Computed values

At the DFT (r2SCAN) level, the (010) surface of Mn2NiSb (Pmn21) shows a γ<sub>surf</sub> of 0.6 J m-2.
According to DFT (r2SCAN), ZrSn<sub>2</sub>O<sub>6</sub> (Pbcn) has a calculated energy band gap of 3.3 eV.
At the r²SCAN+rVV10 level, CaMg<sub>2</sub>Se<sub>3</sub> (I4/mmm) shows a calculated density of 4.05 g/cm3, an E<sub>compound</sub> − E<sub>competing</sub> phases of 44 meV/atom and an E<sub>coh</sub> of 4.04 eV/atom.
According to r²SCAN+rVV10, Sc<sub>4</sub>C<sub>3</sub> (I-43d) has a net spin moment of 0.0 μ_B/atom.